Crystal & Symmetry & System & Functional & Remark & Result \\
\hline
Zr$_2$CuZn$_6$ & No. 191 & - & SG4 & - & density of states within about 0.2 eV of the Fermi level 0.429 states/eV per atom \\
ordered Zr$_{0.5}$Hf$_{0.5}$NiGe$_2$ & No. 99 & - & r²SCAN+rVV10 & doubtful: the cells may be in different spin or electronic states, so their differences needn't come from the stated change & density of states within about 0.2 eV of the Fermi level 0.564 states/eV per atom \\
SrAg3Ga & I4mm & - & PBEsol+SOC & - & density of states within about 0.2 eV of the Fermi level 0.469 states/eV per atom \\
TaWV4 & Cmmm & - & HSE12s & doubtful: it relaxed to a cell whose proportions differ from the given one's by over 8% & density of states within about 0.2 eV of the Fermi level 0.883 states/eV per atom \\
LaNi$_4$Zn & No. 65 & keeping the LaPd$_4$Zn lattice & LDA (VWN) & - & density of states within about 0.2 eV of the Fermi level 0.859 states/eV per atom \\
L12 CrPd$_3$ & - & - & r²SCAN+rVV10 & not the ground state & density of states within about 0.2 eV of the Fermi level 1.354 states/eV per atom; mean Fermi velocity 2.584 10⁵ m/s; spin polarisation near the Fermi level 50.60 %; largest spin moment on one atom 3.427 μB \\
Zn$_3$CoN & No. 123 & ε_[001] = +2%, uniaxial & LDA (VWN) & - & density of states within about 0.2 eV of the Fermi level 0.439 states/eV per atom; spin polarisation near the Fermi level -9.23 %; largest spin moment on one atom 0.536 μB \\
Sc$_2$CrAuC & No. 123 & at a pressure of 4 GPa & DFT-LDA & - & density of states within about 0.2 eV of the Fermi level 0.778 states/eV per atom; spin polarisation near the Fermi level -8.30 %; largest spin moment on one atom 1.523 μB \\